{"compound": "Ba₈SrCa₃N₄Bi₄", "space_group": "I4/mmm, No. 139", "method": "r2SCAN", "energy of mixing from Ba2SrNBi and Ba2CaNBi in the P4/mmm structure [meV/atom]": 0.415}